formation of surface-bound ethylcyclopentadienyl and SiI3 from adsorbed cyclo[C(CH2CH3)(SiI3)CHCHCHCH] on the mixed Co–Si termination of CoSi2(110) / RPBE//rev-vdW-DF2 (remark: the reactant is unbound in this method, so this means little) / ETS − EIS, with the adsorbed reactant as initial state 1.38 eV
surface reaction Rh(acac)(ads) → Rh(CH3C(O)CHC(CH2)O)(ads) + H(ads) on Rh(100), acac: acetylacetonate / r²SCAN+rVV10//rev-vdW-DF2 (remark: the same calculation in rev-vdW-DF2 missed its lab check) / ETS − EIS, with the adsorbed reactant as initial state 0.26 eV
reaction Cu(dmap)2* → Cu(CH3N(CH3)CH2C(CH3)O)(dmap)* + H* on Al/Cu-terminated θ-CuAl2(101), dmap: 1-dimethylamino-2-propoxide / RPBE//rev-vdW-DF2 (remark: a bond is so stretched that an adsorbate may be little more than its pieces; the barrier may be far too high, as the path may not begin at the reactant's lowest pose; it probably has a faster way to split) / ETS − EIS, with the adsorbed reactant as initial state 1.54 eV
Ru(acac)2(CO)2* → Ru(acac)(CO)2* + acac* on Ru(10-15) with 5.9 NH nm⁻² preadsorbed, 1.69 nm² cell, acac: acetylacetonate / RPBE//rev-vdW-DF2 (remark: the layer rearranges into a higher form than its reference, and a lower one may exist; the search may have missed a lower arrangement of the layer; DFT didn't follow the whole path; the reactant is unbound in this method, so this means little) / ETS − EIS, with the adsorbed reactant as initial state 1.09 eV
surface reaction CH3OH(ads) → CH3(ads) + OH(ads) on (CH3)3CN-covered Mo(110) (2.9 (CH3)3CN per nm²), surface cell area 1.75 nm² / r²SCAN+rVV10//rev-vdW-DF2 (remark: the same calculation in rev-vdW-DF2 missed its lab check on clean surfaces' barriers; a structure isn't fully relaxed; a lower path, on which other bonds change too, may exist) / ETS − EIS, with the adsorbed reactant as initial state 1.11 eV / reverse barrier height, Eb,rev, from products at infinite separation on the surface 3.43 eV / Ea,app (from the gas-phase reactant) 0.54 eV
reaction Ru(EtCp)2* → Ru(EtCp)* + (EtCp)* on Al-terminated RuAl(100) precovered with 13.6 H per nm², surface cell area 1.61 nm² / RPBE//rev-vdW-DF2 (remark: DFT didn't follow the whole path) / ETS − EIS, with the adsorbed reactant as initial state 1.56 eV
SiCl4* → SiCl3* + Cl* on O-precovered, Si-terminated tetragonal WSi2(112) (12.1 O/nm²), surface cell area 1.24 nm² / r²SCAN+rVV10//rev-vdW-DF2 (remark: the same calculation in rev-vdW-DF2 missed its lab check on clean surfaces' barriers; the surface itself rearranges; the barrier may be too high, as the path starts above the reactants' lowest state; the layer rearranges into a higher form than its reference, and a lower one may exist; may include a further rebuilding of the surface; the barrier may be too low, as DFT didn't follow the whole path) / ETS − EIS, with the adsorbed reactant as initial state 2.12 eV
reaction Ni(dmap)2* → Ni(CH3N(CH3)CHCH(CH3)O)(dmap)* + H* on Ni/Si-terminated NiSi(111) precovered with 2.6 N(CH3)2 per nm², 1.54 nm² cell, dmap: 1-dimethylamino-2-propoxide / r²SCAN+rVV10//rev-vdW-DF2 (remark: the same calculation in rev-vdW-DF2 missed its lab check on clean surfaces' barriers; the layer rearranges into a higher form than its reference, and a lower one may exist) / ETS − EIS, with the adsorbed reactant as initial state 2.19 eV
the reaction SiI3CH3* → CH3* + SiI3* on Mo/Si-terminated tetragonal MoSi2(110) / RPBE//rev-vdW-DF2 (remark: a much lower path may exist) / ETS − EIS, with the adsorbed reactant as initial state 1.79 eV / Ea,app (from the gas-phase reactant) 0.59 eV
AlCl3I* → AlCl3* + I* on η2-CuAl(001) (Al/Cu-terminated, axis convention b < c < a) / optB88-vdW//rev-vdW-DF2 (remark: the same calculation in rev-vdW-DF2 missed its lab check) / ETS − EIS, with the adsorbed reactant as initial state 0.08 eV
conversion of surface-bound Ir(N,N′-dimethylacetamidinato)(CO)2 into Ir(CH3NC(CH3)NCH2)(CO)2* and an adsorbed H atom on a (111) iridium surface with 15.5 coadsorbed Zn atoms per nm², 1.61 nm² cell, Me-amd: N,N'-dimethylacetamidinate / r²SCAN+rVV10//rev-vdW-DF2 (remark: the same calculation in rev-vdW-DF2 missed its lab check on clean surfaces' barriers) / ETS − EIS, with the adsorbed reactant as initial state 1.61 eV / Ea,app (from the gas-phase reactant) -0.16 eV / transition-state destabilisation relative to the clean surface, both energies referenced to the gas (positive = less stable) 3.40 eV